formula; method; share of the lattice thermal conductivity that is tunnelling between modes at 300 K by the Boltzmann equation in r2SCAN+U [%]; mean width of the phonons, as a share of their frequency, at 300 K by the Boltzmann equation in r2SCAN+U [%]
columbite CuNb2O6; Boltzmann equation in r2SCAN+U; 14.39; 1.99